Calculated properties

With r2SCAN+D3(BJ), we obtain for trigonal TiPt2Se6 (P-3m1, #164) a wavenumber of the lowest-lying optical phonon at the Brillouin zone centre (negative if imaginary) of 24.71 cm⁻¹.

With DFT-r2SCAN, we obtain for monoclinic Y2Fe2CSi2 (C2/m, #12) (at 4.5 GPa) a wavenumber of the lowest-lying optical phonon at the Brillouin zone centre (negative if imaginary) of 155.0 cm⁻¹.

With BLYP, we obtain for tetragonal LiBSe2 (I-42d, #122) (at 3 GPa) a wavenumber of the lowest-lying optical phonon at the Brillouin zone centre (negative if imaginary) of 94.60 cm⁻¹, an average ε∞ of 6.030, a n_avg (long-wavelength limit, mean over directions) of 2.456 and a birefringence (ne − no) of 0.036.

With DFT-PBEsol, we obtain for monoclinic MgHg3TeSe3 (Cm, #8) a wavenumber of the lowest-lying optical phonon at the Brillouin zone centre (negative if imaginary) of 21.56 cm⁻¹.

With DFT-r2SCAN, we obtain for orthorhombic BiNbO4 (Cmc21, #36) a wavenumber of the lowest-lying optical phonon at the Brillouin zone centre (negative if imaginary) of -114.2 cm⁻¹, an average ε∞ of 5.901 and a n_avg (long-wavelength limit, mean over directions) of 2.429.

With DFT-r2SCAN, we obtain for monoclinic MoP2 (C2/m, #12) (at 6 GPa) a wavenumber of the lowest-lying optical phonon at the Brillouin zone centre (negative if imaginary) of 191.7 cm⁻¹.

With GFN1-xTB (tight binding), we obtain for trigonal SnGeSi4 (P3m1, #156) (uniaxially strained by +1.6% along [0001]) a wavenumber of the lowest-lying optical phonon at the Brillouin zone centre (negative if imaginary) of 29.63 cm⁻¹.

With DFT-r2SCAN, we obtain for tetragonal Li2TlGaTe4 (I-4, #82) (uniaxially strained by -2% along [001]) a wavenumber of the lowest-lying optical phonon at the Brillouin zone centre (negative if imaginary) of 41.08 cm⁻¹, an average ε∞ of 7.665 and a n_avg (long-wavelength limit, mean over directions) of 2.768.

With DFT-PBEsol, we obtain for tetragonal Cs2Sr2PAs (P4mm, #99) a wavenumber of the lowest-lying optical phonon at the Brillouin zone centre (negative if imaginary) of 32.22 cm⁻¹.

With DFT-r2SCAN, we obtain for tetragonal Ag4TeSe5 (I4/m, #87) a wavenumber of the lowest-lying optical phonon at the Brillouin zone centre (negative if imaginary) of 55.87 cm⁻¹.

With DFT-r2SCAN, we obtain for LiAlSe2 (I-42d) (on the lattice of LiAlS2) a wavenumber of the lowest-lying optical phonon at the Brillouin zone centre (negative if imaginary) of 71.10 cm⁻¹, an average ε∞ of 4.831, a n_avg (long-wavelength limit, mean over directions) of 2.198 and a birefringence (ne − no) of 0.021.

With SevenNet-0 (machine-learned potential), we obtain for CaNiSi3 (I4mm) a wavenumber of the lowest-lying optical phonon at the Brillouin zone centre (negative if imaginary) of 91.25 cm⁻¹.

With r2SCAN+D3(BJ), we obtain for trigonal HfZrPtTe6 (P3m1, #156) a wavenumber of the lowest-lying optical phonon at the Brillouin zone centre (negative if imaginary) of 20.06 cm⁻¹.

Calculations on Mn2AlB2 MAB phase (Cmmm, #65) (+3% (001) biaxial strain, out-of-plane dimension fixed) with DFT-PBEsol yield a wavenumber of the lowest-lying optical phonon at the Brillouin zone centre (negative if imaginary) of 199.5 cm⁻¹.

Calculations on tetragonal Bi3O4I (P4/mmm, #123) with DFT-r2SCAN yield a wavenumber of the lowest-lying optical phonon at the Brillouin zone centre (negative if imaginary) of 52.45 cm⁻¹, an average ε∞ of 6.609, a n_avg (long-wavelength limit, mean over directions) of 2.571 and a birefringence (ne − no) of -0.181.

Calculations on tetragonal HfTiTaSn (P4mm, #99) with DFT-HSE06 yield a wavenumber of the lowest-lying optical phonon at the Brillouin zone centre (negative if imaginary) of 126.6 cm⁻¹.